Calculated properties

When a two-dimensional crystal of WTiSe3Te (in-plane εxx = εyy = +1.5%) is calculated with revPBE, the D(E) averaged from about 0.2 eV below to about 0.2 eV above EF is 0.567 states/eV per atom.
When Ti2NiCu [No. 11] ([001] axis strained by +1.5%, remaining dimensions unchanged) is calculated with PBE, the D(E) averaged from about 0.2 eV below to about 0.2 eV above EF is 0.673 states/eV per atom.
We ran PBE on ZrN [No. 225] (using the TiN cell parameters) and found that its D(E) averaged from about 0.2 eV below to about 0.2 eV above EF is 0.266 states/eV per atom and its average band velocity magnitude at EF is 11.95 10⁵ m/s.
We ran PBEsol on B2 ScRu [Pm-3m] (+3% uniaxial strain along [110], other dimensions held) and found that its D(E) averaged from about 0.2 eV below to about 0.2 eV above EF is 0.944 states/eV per atom, its average band velocity magnitude at EF is 5.081 10⁵ m/s, its strain energy Es is 9.433 meV per atom and its uniaxial tensile stress (negative in compression) is 6.371 GPa.